According to DFT (r2SCAN), Cu3 O4 Sr1 [Pmmm, no. 47] has a width of the transparency window above the lowest plasmon of 0.01 eV, a width of the energy window where the principal components of Re ε differ in sign of 2.52 eV, a chroma of 7, a L* colour parameter of 65, an a* (CIE 1976 L*a*b*) of 1 and a CIELAB yellow-blue coordinate b* of 7.
According to DFT (r2SCAN), Dy5S7 [C2/m] has a width of the transparency window above the lowest plasmon of 0.23 eV, a width of the energy window where the principal components of Re ε differ in sign of 0.61 eV, a chroma of 9, a L* colour parameter of 46, an a* (CIE 1976 L*a*b*) of 0.00 and a CIELAB yellow-blue coordinate b* of -9.
According to DFT (r2SCAN), Bi2 Li1 O5 [C2/c, no. 15] has a width of the transparency window above the lowest plasmon of 1.00 eV, a width of the energy window where the principal components of Re ε differ in sign of 0.00 eV, a chroma of 12, a L* colour parameter of 41, an a* (CIE 1976 L*a*b*) of -3 and a CIELAB yellow-blue coordinate b* of -11.
According to DFT (r2SCAN), LiCuSb [P4/nmm] has a width of the transparency window above the lowest plasmon of 0.25 eV, a width of the energy window where the principal components of Re ε differ in sign of 0.00 eV, a chroma of 48, a L* colour parameter of 73, an a* (CIE 1976 L*a*b*) of 27 and a CIELAB yellow-blue coordinate b* of 40.
At the DFT (r2SCAN) level, Cu2 Ga1 Sr1 [R-3m, no. 166] shows a width of the transparency window above the lowest plasmon of 0.00 eV, a width of the energy window where the principal components of Re ε differ in sign of 0.47 eV, a chroma of 12, a L* colour parameter of 81, an a* (CIE 1976 L*a*b*) of 8 and a CIELAB yellow-blue coordinate b* of 8.
At the DFT (r2SCAN) level, NaHg [Cmcm] shows a width of the transparency window above the lowest plasmon of 0.00 eV, a width of the energy window where the principal components of Re ε differ in sign of 0.00 eV, a chroma of 39, a L* colour parameter of 83, an a* (CIE 1976 L*a*b*) of 13 and a CIELAB yellow-blue coordinate b* of 37.
According to r²SCAN+rVV10, O7 Ti4 [C2/m, no. 12] has a width of the transparency window above the lowest plasmon of 0.66 eV, a width of the energy window where the principal components of Re ε differ in sign of 1.22 eV, a chroma of 27, a L* colour parameter of 56, an a* (CIE 1976 L*a*b*) of 6 and a CIELAB yellow-blue coordinate b* of 27.
At the DFT (r2SCAN) level, KTa2O5 [I41/amd] shows a width of the transparency window above the lowest plasmon of 2.12 eV, a width of the energy window where the principal components of Re ε differ in sign of 0.68 eV, a chroma of 28, a L* colour parameter of 49, an a* (CIE 1976 L*a*b*) of -15 and a CIELAB yellow-blue coordinate b* of 23.
According to r²SCAN+rVV10, In7 N5 [P3m1, no. 156] has a width of the transparency window above the lowest plasmon of 0.00 eV, a width of the energy window where the principal components of Re ε differ in sign of 0.22 eV, a chroma of 13, a L* colour parameter of 62, an a* (CIE 1976 L*a*b*) of -7 and a CIELAB yellow-blue coordinate b* of -11.
According to r²SCAN+rVV10, As1 N1 Ni1 Th1 [P4/nmm, no. 129] has a width of the transparency window above the lowest plasmon of 0.00 eV, a width of the energy window where the principal components of Re ε differ in sign of 0.62 eV, a chroma of 5, a L* colour parameter of 65, an a* (CIE 1976 L*a*b*) of 5 and a CIELAB yellow-blue coordinate b* of -1.
According to r²SCAN+rVV10, NaCaBe2As4 [P4mm] has a width of the transparency window above the lowest plasmon of 0.00 eV, a width of the energy window where the principal components of Re ε differ in sign of 1.14 eV, a chroma of 35, a L* colour parameter of 79, an a* (CIE 1976 L*a*b*) of -5 and a CIELAB yellow-blue coordinate b* of 34.
At the r²SCAN+rVV10 level, Hg3CdSe [P4/nmm] shows a width of the transparency window above the lowest plasmon of 0.00 eV, a width of the energy window where the principal components of Re ε differ in sign of 0.00 eV, a chroma of 9, a L* colour parameter of 71, an a* (CIE 1976 L*a*b*) of -6 and a CIELAB yellow-blue coordinate b* of -7.
According to DFT (r2SCAN), Mg1 Ni2 Sb1 [Fm-3m, no. 225] has a width of the transparency window above the lowest plasmon of 0.00 eV, a width of the energy window where the principal components of Re ε differ in sign of 0.00 eV, a chroma of 14, a L* colour parameter of 82, an a* (CIE 1976 L*a*b*) of -8 and a CIELAB yellow-blue coordinate b* of 12.
According to DFT (r2SCAN), Au1 Ga1 Zn1 [F-43m, no. 216] has a width of the transparency window above the lowest plasmon of 0.00 eV, a width of the energy window where the principal components of Re ε differ in sign of 0.00 eV, a chroma of 19, a L* colour parameter of 89, an a* (CIE 1976 L*a*b*) of 0.00 and a CIELAB yellow-blue coordinate b* of 19.
According to DFT (r2SCAN), PdAuAl4 [R-3m] has a width of the transparency window above the lowest plasmon of 0.00 eV, a width of the energy window where the principal components of Re ε differ in sign of 0.00 eV, a chroma of 60, a L* colour parameter of 89, an a* (CIE 1976 L*a*b*) of -1 and a CIELAB yellow-blue coordinate b* of 60.
At the r²SCAN+rVV10 level, Bi1 O4 Th1 Y2 [P4/mmm, no. 123] shows a width of the transparency window above the lowest plasmon of 0.79 eV, a width of the energy window where the principal components of Re ε differ in sign of 1.67 eV, a chroma of 35, a L* colour parameter of 42, an a* (CIE 1976 L*a*b*) of 34 and a CIELAB yellow-blue coordinate b* of -9.
At the r²SCAN+rVV10 level, Te5 Th2 [I4/mmm, no. 139] shows a width of the transparency window above the lowest plasmon of 0.00 eV, a width of the energy window where the principal components of Re ε differ in sign of 1.06 eV, a chroma of 6, a L* colour parameter of 72, an a* (CIE 1976 L*a*b*) of -5 and a CIELAB yellow-blue coordinate b* of 2.
At the r²SCAN+rVV10 level, Na2 O6 Ta1 W1 [P4/mmm, no. 123] shows a width of the transparency window above the lowest plasmon of 2.19 eV, a width of the energy window where the principal components of Re ε differ in sign of 0.07 eV, a chroma of 17, a L* colour parameter of 23, an a* (CIE 1976 L*a*b*) of 12 and a CIELAB yellow-blue coordinate b* of -12.
According to DFT (r2SCAN), BaCaPt [Pnma] has a width of the transparency window above the lowest plasmon of 0.00 eV, a width of the energy window where the principal components of Re ε differ in sign of 0.00 eV, a chroma of 39, a L* colour parameter of 78, an a* (CIE 1976 L*a*b*) of -3 and a CIELAB yellow-blue coordinate b* of 39.
At the DFT (r2SCAN) level, Hg2 Na1 Sr1 [Fm-3m, no. 225] shows a width of the transparency window above the lowest plasmon of 0.00 eV, a width of the energy window where the principal components of Re ε differ in sign of 0.00 eV, a chroma of 36, a L* colour parameter of 91, an a* (CIE 1976 L*a*b*) of -5 and a CIELAB yellow-blue coordinate b* of 35.
At the DFT (r2SCAN) level, Pt1 Sr1 Y1 [Pnma, no. 62] shows a width of the transparency window above the lowest plasmon of 0.00 eV, a width of the energy window where the principal components of Re ε differ in sign of 0.00 eV, a chroma of 19, a L* colour parameter of 76, an a* (CIE 1976 L*a*b*) of 0.00 and a CIELAB yellow-blue coordinate b* of 19.
At the r²SCAN+rVV10 level, C8 K1 [R3m, no. 160] shows a width of the transparency window above the lowest plasmon of 1.00 eV, a width of the energy window where the principal components of Re ε differ in sign of 0.96 eV, a chroma of 81, a L* colour parameter of 70, an a* (CIE 1976 L*a*b*) of 8 and a CIELAB yellow-blue coordinate b* of 80.
According to r²SCAN+rVV10, Li2MgBi [Fm-3m] has a width of the transparency window above the lowest plasmon of 0.00 eV, a width of the energy window where the principal components of Re ε differ in sign of 0.00 eV, a chroma of 10, a L* colour parameter of 74, an a* (CIE 1976 L*a*b*) of -5 and a CIELAB yellow-blue coordinate b* of -9.
At the DFT (r2SCAN) level, Ge1 K1 Te1 [Cmcm, no. 63] shows a width of the transparency window above the lowest plasmon of 0.00 eV, a width of the energy window where the principal components of Re ε differ in sign of 0.72 eV, a chroma of 5, a L* colour parameter of 54, an a* (CIE 1976 L*a*b*) of -4 and a CIELAB yellow-blue coordinate b* of 4.